Calculated properties

Calculations on NiPd6Sb (C2/m) with r2SCAN meta-GGA yield a formation energy from the elements of -0.20 eV per atom.

Calculations on ScZr4Zn5 (P4/mmm) with r2SCAN meta-GGA (remark: metallic, and in good metals electrons carry most of the heat) yield a Pugh's ductility index (B/G) of 2.22, a longitudinal speed of sound of 5.07 km/s, a speed of sound (transverse waves) of 2.69 km/s, an average sound velocity of 3.00 km/s, a Debye temperature of 339 K and a κ_min of 0.84 W/mK.

Calculations on Mg14GaSn (P4/mmm) with r2SCAN meta-GGA yield a bandwidth of hyperbolic dispersion of 0.00 eV and an average interband dielectric loss factor ε″ over the 800–2500 nm band of 61.

Calculations on In2Se3 (Imm2) with r²SCAN+rVV10 yield an average QTAIM atomic volume of In of 21.0 Å3 and an average QTAIM atomic volume of Se of 34.4 Å3.

Calculations on C14H12N2O8 (P-1) with HSE06 hybrid DFT yield a calculated energy gap of 3.39 eV.

Calculations on Ac3GeSe2 (Immm) with r²SCAN+rVV10 yield a centroid of the occupied Ge 4p PDOS (EF = 0) of -1.55 eV, a Se 4p orbital occupancy per atom of 4.5 and a centroid of the occupied Se 4p PDOS (EF = 0) of -4.22 eV.

With r²SCAN+U shifted to the HSE06 gap, we obtain for Li4CrF6 (P21/c) a photon energy hν at the 1 per micron onset of direct absorption of 6.46 eV, a calculated absorption onset relative to the band gap of 1.91 eV, a photon energy hν at the 10 per micron onset of direct absorption of 9.33 eV, an α_dir(589 nm) of 0.00 per μm and an ideal solar cell efficiency for a 0.5 μm thick absorber with direct absorption only of 0.0 %.

Calculations on KMnCuAs2 (I-4m2) with HSE06 hybrid DFT yield a calculated energy gap of 0.00 eV.